DFT results

With r²SCAN, we obtain for AcAlIO6 (space group P312) a DOS at EF with SOC of 0.08 per eV per atom.
With r²SCAN, we obtain for Y2AuAl8 (space group P4/mmm) a real part of the dielectric function at 633 nm of 5.0 and an ε2 at 633 nm of 23.
Calculations on KHoCr₂O₈ (space group P3̄m1) with r²SCAN shifted to the HSE06 gap (remark: 4f levels left out) yield an optical absorption edge at 1 μm⁻¹ (direct transitions only) of 4.12 eV, a calculated absorption threshold measured from the band-gap energy of 0.13 eV, an optical absorption edge at 10 μm⁻¹ (direct transitions only) of 4.18 eV, an absorption coefficient at 589 nm from direct transitions of 0.00 per μm and an ideal PCE at 0.5 μm absorber thickness (direct transitions only) of 0.0 %.
With r²SCAN, we obtain for PbTi₂O₅ (space group Pmmn) a me* of 1.70 m_e.
Calculations on Y4RhTe3 (space group P2/c) with HSE yield a calculated energy gap of 0.00 eV.
With r²SCAN, we obtain for Ta3AlN (space group Cmcm) a N quadrupolar coupling constant CQ (absolute value) of 0.678 MHz and a highest pure quadrupole resonance frequency of nitrogen of 0.638 MHz.
With r²SCAN, we obtain for CaRhBN (space group P4/nmm) an absorptive part of the interband relative permittivity at 0.5 eV of 7.8, an absorptive part of the interband relative permittivity at 0.75 eV of 11, an absorptive part of the interband relative permittivity at 1 eV of 12, an absorptive part of the interband relative permittivity at 1.25 eV of 9.2, an absorptive part of the interband relative permittivity at 1.5 eV of 9.5 and an absorptive part of the interband relative permittivity at 2 eV of 8.0.
Calculations on Zr₂Fe₅B₄ (space group Fmmm) with r²SCAN yield a R at λ = 450 nm of 50 %, a R at λ = 550 nm of 50 %, a R at λ = 633 nm of 53 % and a R at λ = 650 nm of 53 %.
With r²SCAN, we obtain for NaBr₂F₈ (space group I422) a μ_Br of 0.12 μ_B and a μ_F of 0.05 μ_B.
Calculations on CaMgO₂ (space group Pnma) with HSE yield a calculated energy gap of 4.98 eV.
With HSE, we obtain for LiTaN2 (space group C2/c) a calculated Eg^dir of 1.72 eV, a calculated Eg (with SOC) of 1.67 eV and a calculated lowest direct bandgap including spin-orbit interaction of 1.67 eV.
With r²SCAN+rVV10, we obtain for C₁₅H₆CuN₇S (space group Pmn2₁) a S quadrupolar coupling constant CQ (absolute value) of 36.2 MHz and a highest pure quadrupole resonance frequency of sulfur of 18.3 MHz.
With HSE, we obtain for TaMnIrGa (space group F4̄3m) a calculated energy gap of 0.91 eV.
Calculations on Ca₂NiZn₃Ga₄ (space group P4̄m2) with r²SCAN yield an absorptive part of the interband relative permittivity at 3 eV of 12 and an absorptive part of the interband relative permittivity at 5 eV of 6.5.
Calculations on MgInGa₂ (space group Cmcm) with r²SCAN yield an electronic DOS at the Fermi energy of 0.36 per eV per atom.
Calculations on LiBiSeS (space group R3m) with r²SCAN yield a Bi quadrupolar coupling constant CQ (absolute value) of 34.4 MHz, a highest pure quadrupole resonance frequency of bismuth of 5.73 MHz, an electric field gradient Vzz at Se of 3.45 ×10²¹ V/m², a Se quadrupolar asymmetry parameter ηQ of 0.00, an electric field gradient Vzz at S of 0.043 ×10²¹ V/m² and a S quadrupolar asymmetry parameter ηQ of 0.00.